Computed values

LuTiN2 (P4/mmm) by PW91 (remark: doubtful: it includes the strain energy of another functional's geometry) => energy of mixing from LuN and TiN in the Fm-3m structure 154.1 meV/atom